polar orthorhombic (Pca21) ZrO2, (011) film at +2% biaxial strain, single domain, axis 1 the long one and 3 along the polarization as counted from fluorite; GGA-PBEsol (remark: not checked against measurements); piezoelectric constant d33,f of a clamped film (along its normal): -3.18 pm/V